Calculated properties

With a collision-limit estimate on ωB97M-V//PBE0-D3(BJ), we obtain for the gas-phase reaction NiCp(allyl) → NiCp + allyl (remark: not checked against measurements; unsure, as CCSD(T) disagrees) an upper limit of log10 k∞ (k∞ in s⁻¹) at 200 °C of -10.7, an upper limit of log10 k∞ (k∞ in s⁻¹) at 300 °C of -5.4 and an upper limit of log10 k∞ (k∞ in s⁻¹) at 400 °C of -1.6. Calculations on the gas-phase reaction MgCp2(NHMe2) → MgCp2 + HNMe2 with a collision-limit estimate on r2SCAN-D4//PBE0-D3(BJ) (remark: not checked against measurements; at the collision or kT/h limit) yield an upper limit of log10 k∞ (k∞ in s⁻¹) at 300 °C of 13.1. With a collision-limit estimate on r2SCAN-D4//PBE0-D3(BJ), we obtain for the gas-phase reaction B(GeH3)Cl2 → BCl2 + GeH3 (remark: not checked against measurements) an upper limit of log10 k∞ (k∞ in s⁻¹) at 200 °C of -16.7, an upper limit of log10 k∞ (k∞ in s⁻¹) at 300 °C of -10.8 and an upper limit of log10 k∞ (k∞ in s⁻¹) at 400 °C of -6.6. With a collision-limit estimate on ωB97M-V//PBE0-D3(BJ), we obtain for the gas-phase reaction GeH2(PH3) → GeH2 + PH3 (remark: not checked against measurements) an upper limit of log10 k∞ (k∞ in s⁻¹) at 200 °C of 8.2, an upper limit of log10 k∞ (k∞ in s⁻¹) at 300 °C of 9.6 and an upper limit of log10 k∞ (k∞ in s⁻¹) at 400 °C of 10.6. Calculations on the gas-phase reaction In(OSiMe3)3 → In(OSiMe3)2 + OSiMe3 with a collision-limit estimate on ωB97M-V//PBE0-D3(BJ) (remark: not checked against measurements) yield an upper limit of log10 k∞ (k∞ in s⁻¹) at 200 °C of -20.0, an upper limit of log10 k∞ (k∞ in s⁻¹) at 300 °C of -12.8 and an upper limit of log10 k∞ (k∞ in s⁻¹) at 400 °C of -7.8. With a collision-limit estimate on CCSD(T)//PBE0-D3(BJ), we obtain for the gas-phase reaction Si(NMe2)(OH)3 → Si(NMe2)(OH)2 + OH (remark: not checked against measurements) an upper limit of log10 k∞ (k∞ in s⁻¹) at 200 °C of -44.2, an upper limit of log10 k∞ (k∞ in s⁻¹) at 300 °C of -33.4 and an upper limit of log10 k∞ (k∞ in s⁻¹) at 400 °C of -25.7. Calculations on the gas-phase reaction [Al(SiMe3)3]2 → 2 Al(SiMe3)3 with a collision-limit estimate on ωB97M(2)//PBE0-D3(BJ) (remark: not checked against measurements; at the collision or kT/h limit) yield an upper limit of log10 k∞ (k∞ in s⁻¹) at 300 °C of 13.1. Calculations on the gas-phase reaction CH2I2 → CH2I + I with a collision-limit estimate on ωB97M(2)//PBE0-D3(BJ) (remark: not checked against measurements) yield an upper limit of log10 k∞ (k∞ in s⁻¹) at 200 °C of -6.8, an upper limit of log10 k∞ (k∞ in s⁻¹) at 300 °C of -2.6 and an upper limit of log10 k∞ (k∞ in s⁻¹) at 400 °C of 0.3. With a collision-limit estimate on ωB97M(2)//PBE0-D3(BJ), we obtain for the gas-phase reaction TiCl3(NEtMe) → TiCl2(NEtMe) + Cl (remark: not checked against measurements) an upper limit of log10 k∞ (k∞ in s⁻¹) at 200 °C of -28.0, an upper limit of log10 k∞ (k∞ in s⁻¹) at 300 °C of -20.1 and an upper limit of log10 k∞ (k∞ in s⁻¹) at 400 °C of -14.6. With a collision-limit estimate on CCSD(T)//PBE0-D3(BJ), we obtain for the gas-phase reaction IrCp(CO)(NH3) → IrCp(NH3) + CO (remark: not checked against measurements) an upper limit of log10 k∞ (k∞ in s⁻¹) at 200 °C of -10.9, an upper limit of log10 k∞ (k∞ in s⁻¹) at 300 °C of -5.7 and an upper limit of log10 k∞ (k∞ in s⁻¹) at 400 °C of -2.1. With a collision-limit estimate on CCSD(T)//PBE0-D3(BJ), we obtain for the gas-phase reaction ZnH(OSiMe3) → ZnH + OSiMe3 (remark: not checked against measurements) an upper limit of log10 k∞ (k∞ in s⁻¹) at 200 °C of -34.6, an upper limit of log10 k∞ (k∞ in s⁻¹) at 300 °C of -25.5 and an upper limit of log10 k∞ (k∞ in s⁻¹) at 400 °C of -19.1. With a collision-limit estimate on ωB97M-V//PBE0-D3(BJ), we obtain for the gas-phase reaction SiMe3(StBu) → SiMe3 + StBu (remark: not checked against measurements) an upper limit of log10 k∞ (k∞ in s⁻¹) at 200 °C of -22.6, an upper limit of log10 k∞ (k∞ in s⁻¹) at 300 °C of -15.3 and an upper limit of log10 k∞ (k∞ in s⁻¹) at 400 °C of -10.1. Calculations on the gas-phase reaction [GaMe2(OiPr)]2 → 2 GaMe2(OiPr) with a collision-limit estimate on ωB97M(2)//PBE0-D3(BJ) (remark: not checked against measurements) yield an upper limit of log10 k∞ (k∞ in s⁻¹) at 200 °C of -0.1, an upper limit of log10 k∞ (k∞ in s⁻¹) at 300 °C of 3.5 and an upper limit of log10 k∞ (k∞ in s⁻¹) at 400 °C of 6.1. Calculations on the gas-phase reaction Ta(NEt)(OtBu)3 → Ta(NEt)(OtBu)2 + OtBu with a collision-limit estimate on PBE0-D3(BJ) (remark: not checked against measurements) yield an upper limit of log10 k∞ (k∞ in s⁻¹) at 200 °C of -31.0, an upper limit of log10 k∞ (k∞ in s⁻¹) at 300 °C of -21.9 and an upper limit of log10 k∞ (k∞ in s⁻¹) at 400 °C of -15.5. With a collision-limit estimate on r2SCAN-D4//PBE0-D3(BJ), we obtain for the gas-phase reaction Al(NMe2)(OH)2 → Al(NMe2)(OH) + OH (remark: not checked against measurements) an upper limit of log10 k∞ (k∞ in s⁻¹) at 200 °C of -38.6, an upper limit of log10 k∞ (k∞ in s⁻¹) at 300 °C of -28.7 and an upper limit of log10 k∞ (k∞ in s⁻¹) at 400 °C of -21.8. With a collision-limit estimate on ωB97M(2)//PBE0-D3(BJ), we obtain for the gas-phase reaction AsH2(NHtBu) → AsH2 + NHtBu (remark: not checked against measurements) an upper limit of log10 k∞ (k∞ in s⁻¹) at 200 °C of -9.2, an upper limit of log10 k∞ (k∞ in s⁻¹) at 300 °C of -4.3 and an upper limit of log10 k∞ (k∞ in s⁻¹) at 400 °C of -0.9.